First-principles data

transition-state theory on ωB97M-V//r2SCAN+rVV10 predicts that the reaction O-H* + Hf(NMe2)4 → O-Hf(NMe2)3* + HNMe2 (Hf(NMe2)4 = tetrakis(dimethylamido)hafnium) at a full inhibitor layer of isopropanol (bound by iPrOH + OH* → C3H7O* + H2O; 5.0 per nm²) on amorphous HfO2 with 6.7 OH per nm² (1.19 nm² cell, gas at 10 Pa) (remark: not checked against measurements; from a constrained structure, not a true saddle; one patch of a glass that a learned potential made; the final products' energy is unknown; with estimated vibrations) has a log₁₀ of the net reaction rate per surface site (s⁻¹) at 150 °C, side reactions ignored of -49.2, a log₁₀ of the net reaction rate per surface site (s⁻¹) at 250 °C, side reactions ignored of -40.9 and a log₁₀ of the net reaction rate per surface site (s⁻¹) at 350 °C, side reactions ignored of -35.2.

r2SCAN+rVV10 predicts that bis(cyclopentadienyl)dimethylhafnium adsorbed on a full inhibitor layer of 3-hexyne (bound by hexyne → C6H9* + ½ H2; 2.7 per nm²) on Cu(111) (clean surface) (lateral cell area: 1.48 nm²) (remark: not checked against measurements) has a molecular adsorption energy (negative if bound) of -0.58 eV.

transition-state theory on r2SCAN+rVV10 predicts that the reaction CH3O3S* + H2O → MeSO3H + OH* at a full inhibitor layer of methanesulfonic acid (bound by MeSO3H → CH3SO3* + ½ H2; 5.7 per nm²) on Ru(0001) (clean surface) (in-plane cell area 1.57 nm², pressure of the gas 10 Pa) (remark: this method missed its lab check on layers' densities and losses; the reference surface relaxed to a lower form; the top comes before the co-reactant splits) has an Arrhenius activation energy referenced to the adsorbed state at 250 °C of 2.35 eV, a lg(A/s⁻¹) for the forward reaction of the adsorbed reactant, T = 250 °C of 10.8, a log10(k/s⁻¹) from the adsorbed state at 250 °C of -11.9, a decadic logarithm of the reverse reaction rate constant, k in s⁻¹, at 250 °C of -6.6 and a log10 of the probability of reaction per gas-surface collision at 250 °C of -22.6.

transition-state theory on rev-vdW-DF2//r2SCAN+rVV10 gives the reaction O-H* + MoO2Cl2 → O-MoO2Cl* + HCl at a full inhibitor layer of (dimethylamino)dimethyl(3,3,3-trifluoropropyl)silane (bound by SiMe2(C2H4CF3)(NMe2) + H* → SiC5H10F3* + C2H7N; 2.1 per nm²) on non-crystalline SiO2 with 4.1 surface OH groups per square nanometer (in-plane cell area 1.45 nm², pressure of the gas 10 Pa) (remark: not checked against measurements; an unconfirmed saddle; one patch of a glass that a learned potential made; the slab has a lower form; with estimated vibrations) a log₁₀ of the net reaction rate per surface site (s⁻¹) at 250 °C, side reactions ignored of -5.9, a log₁₀ of the net reaction rate per surface site (s⁻¹) at 400 °C, side reactions ignored of -4.8 and a log₁₀ of the net reaction rate per surface site (s⁻¹) at 550 °C, side reactions ignored of -4.1.

r2SCAN+rVV10 gives the reaction MoCl5 → MoCl4* + Cl* at a full inhibitor layer of aniline (bound by aniline → C6H6N* + ½ H2; 2.7 per nm²) on W(110) (clean surface) (lateral cell area: 1.48 nm²) (remark: not checked against measurements; from a constrained structure, not a true saddle; the inhibitors move aside, over an unknown barrier) a transition-state energy relative to the separated reactants of -3.55 eV, an activation barrier relative to the adsorbed state of 0.08 eV and a ΔETS, inhibited minus uninhibited surface, each at its best site of 3.20 eV.

transition-state theory on r2SCAN+rVV10 gives MoO2Cl2 adsorbed on a full inhibitor layer of benzaldehyde (bound by benzaldehyde → benzaldehyde*; 2.2 per nm²) on bare TiN(100) (1.78 nm² cell, gas at 10 Pa) (remark: not checked against measurements; its electronic state is in doubt; with estimated vibrations) a base-10 logarithm of the equilibrium fractional coverage of the intact adsorbate at 400 °C, without reactions of -0.4.

transition-state theory on optB88-vdW//r2SCAN+rVV10 predicts that the reaction Al(iBu)3 → Al(iBu)2* + iBu* (Al(iBu)3 = triisobutylaluminium) at a full inhibitor layer of (dimethylamino)trimethylsilane (bound by SiMe3(NMe2) → SiC5H14N* + ½ H2; 2.0 per nm²), less one molecule per cell, on bare Mo(110) (1.54 nm² cell, gas at 10 Pa) (remark: not checked against measurements; with estimated vibrations) has an Arrhenius activation energy referenced to the adsorbed state at 250 °C of 0.19 eV, a log10(k/s⁻¹) from the adsorbed state at 250 °C of 11.2, a decadic logarithm of the reverse reaction rate constant, k in s⁻¹, at 250 °C of 8.3 and a log10 of the probability of reaction per gas-surface collision at 250 °C of 0.0.